free-standing (001) slab of monoclinic (P21/c) ZrO2 with 6 cation layers, bare surfaces
functional: r2SCAN on r2SCAN+rVV10 geometries
remark: not checked against measurements
surface energy γ (mean of both faces): 1.6 J/m2
ΔE_tot w.r.t. the bulk P21/c phase: 441.2 meV per cation
absolute difference in E_vac between the top and bottom surfaces: 0.00 eV

free-standing (110) slab of monoclinic (P21/c) HfO2 with 5 cation layers, bare surfaces
functional: PBEsol in Quantum ESPRESSO on r2SCAN+rVV10 geometries
remark: not checked against measurements
surface energy γ (mean of both faces): 1.8 J/m2